Simulation summary

Task: estimate the DFT-LDA result for InAl2P3 (P3m1).
Answer: static dielectric constant ε0 11.4

Q: What does PET-OMat-S (machine-learned potential) give for Ni2VSi (Pmm2)?
A: The Voigt–Reuss–Hill shear modulus is 52.25 GPa, the VRH-averaged elastic modulus E is 143.9 GPa, the Voigt-Reuss-Hill Poisson ratio ν_VRH is 0.377, the longitudinal wave velocity of the polycrystalline aggregate is 6.131 km s⁻¹, the isotropic aggregate VS is 2.726 km s⁻¹ and the Debye temperature from elastic constants is 404.6 K.

Q: What does DFT (PBE) give for Ba2Ti2Fe2As4O (I4/mmm) (+2.4% biaxial strain parallel to (001)) (remark: doubtful)?
A: The out-of-plane strain normal to (001) is -2.493 %.

Task: estimate the DFT-LDA result for RbGaCuAs2 (P-4m2) (pressurized to 8 GPa).
Answer: calculated E_gap 0.00 eV

Q: What does DFT (PBE) give for InGaSbAs (Cm)?
A: The E_form is -0.18 eV atom⁻¹.

Q: What does HSE06@PBE give for Ag6Al5GaO12 (P-31m)?
A: The calculated direct band gap is 2.850 eV.

Task: estimate the r2SCAN meta-GGA result for Ba2SrTi3O9 (Pm) ((001)-plane biaxial strain: +2.4%, cell clamped out of plane) (remark: doubtful).
Answer: hole effective mass (harmonic mean over directions) 1.294 m_0

Task: estimate the DFT-LDA result for Ba2TiVS6 (P-3m1) (+0.75% biaxial strain parallel to (11-20)).
Answer: strain energy 0.887 meV atom⁻¹ and average in-plane normal stress (+ tensile, − compressive) 0.964 GPa